| Formula | System | Theory | Remark | Result |
|---|---|---|---|---|
| gaseous GeMe3(acac)⁻ | doublet, anion of: (acetylacetonato)trimethylgermane | ωB97X-D3(BJ) | the ion is at best metastable | C-Ge-O bond angle (min.) 82 deg; maximum bond angle θ(C-Ge-O) 175 deg; ∠O–Ge–O 87 deg |
| amorphous mixed oxide of indium, gallium and zinc in the atomic proportions 5:1:3 | O atom (bonded to 2 In and 2 Zn; 3.45 Å from the defect) at an O vacancy holding one H (charge -1; as H on metal; the missing O was bonded to 1 Ga and 2 Zn; nearest metals In at 1.6 Å, In at 1.8 Å, Zn at 1.9 Å, Zn at 3.5 Å and In at 3.6 Å) | DFT-r2SCAN | such values missed their lab check; a learned potential made the glass; it may ionize in a larger cell; metals trap two of the electrons, and in HSE06 such forms are almost never as stable as charge +1 | ¹⁷O quadrupolar coupling constant C_Q -2.47 MHz; EFG asymmetry parameter η 0.60 |
| O_i in low-density a-InGaZnO4 (ρ = 5.24 g/cm³) | at a site where it rests at charge 0 as a peroxide ion, with O bonded to Zn at 1.96 Å, Zn at 2.10 Å, In at 2.23 Å, and O bonded to Zn at 2.01 Å, In at 2.32 Å | HSE06 (relaxed in HSE06) | a learned potential made the glass; not checked against measurements, and a related check on crystals missed; one site in one model | (−/0) CTL below the CBM 0.66 eV; (2−/−) CTL below the CBM 1.35 eV; (2−/0) CTL above the VBM 1.73 eV; acceptor ionization energy (−/0) 2.07 eV; (2−/−) CTL above the VBM 1.38 eV |
| wurtzite AlN | Mo_Al center, lowest-energy structure taken separately for each charge | DFT-HSE06 | the spin is unsure; not checked against measurements | (0/+) CTL above the VBM 3.74 eV; pressure coefficient of the (+1/0) transition level relative to the valence band maximum 1 meV/GPa; pressure coefficient of the depth of the (+1/0) charge transition level below the conduction band edge 42 meV/GPa |
| reaction EtCpH* → (EtCp)* + H* on Si-terminated CoSi2(111) | EtCpH: 1-ethylcyclopentadiene | rev-vdW-DF2 | - | d(C–H) at the transition state for the bond being cleaved 1.39 Å; magnitude of the TS imaginary frequency with the slab atoms held fixed 824 cm⁻¹; Q_ads^TS (Bader, net) -0.31 e; zero-point vibrational energy correction to the forward reaction barrier -0.19 eV |
| gaseous AlMe3(NCMe) | NCMe: acetonitrile | PBE0-D3(BJ) | - | interatomic distance between the central aluminum atom and the carbon atom of the ligand 1.977 Å; interatomic distance between the central aluminum atom and the nitrogen atom of the ligand 2.058 Å; intrinsic atomic orbital partial charge on the central aluminum 1.07 e; q(Al) of the central atom from Bader analysis 2.36 e |
| SrTiO3 perovskite | (110) film at -2% biaxial strain, space group Imm2 | HSE06 on r²SCAN+rVV10 geometries | not checked against measurements | calculated E_gap 3.5 eV |
| adsorbed Si3H8 + adsorbed Cl → adsorbed SiH3SiH2SiH2 + adsorbed HCl on Si-terminated C54-TiSi2(111) | - | r²SCAN+rVV10//rev-vdW-DF2 | not checked against measurements | reaction energy with each species adsorbed separately 0.66 eV |
| amorphous mixed oxide of indium, gallium and zinc in the atomic proportions 4:2:3 | In atom (bonded to 5 O; 2.78 Å from the defect) at an O vacancy holding one H (charge -1; as H on metal; the missing O was bonded to 1 In, 1 Ga and 1 Zn; nearest metals Zn at 1.8 Å, In at 1.8 Å, In at 2.8 Å, In at 2.9 Å and Ga at 3.1 Å) | HSE06 on r²SCAN geometries | such values missed their lab check, which had only other elements; a learned potential made the glass; metals trap two of the electrons, and in HSE06 such forms are almost never as stable as charge +1 | indium-115 quadrupolar coupling C_Q 371 MHz |
| the gas-phase dissociation WOCl4(NHMe2) → WOCl3(NHMe2) + Cl | - | PBE0-D3(BJ)//ωB97X-D3(BJ) | not checked against measurements | bond dissociation energy D_0 2.34 eV |
| Mo(110) with 0.9×10¹⁴ Br/cm² on its terrace | etch step *Mo + *Br → MoBr(g) (the Mo is an adatom, and takes Br from the terrace), in-plane supercell area: 1.12 nm2 | rev-vdW-DF2//r²SCAN+rVV10 | not checked against measurements; the open-shell product is less sure | energy of reaction with the products at infinite separation 6.22 eV; E_des of the gaseous product 5.77 eV |
| amorphous SiO2 surface with an OH density of 4.1 nm⁻² | reaction O-H* + O-Si(nPr)(OMe)2* → (O)2Si(nPr)(OMe)* + MeOH (later ligand exchange; following O-H* + Si(nPr)(OMe)3 → O-Si(nPr)(OMe)2* + MeOH; the grafted Si is bonded to one O of the surface), 1.45 nm² simulation cell | HSE06-D3(BJ)//r²SCAN+rVV10 | not checked against measurements; one patch of a glass that a learned potential made | E_rxn to fully separated products 0.75 eV; surface reaction energy excluding product desorption 0.40 eV; product desorption energy 0.35 eV |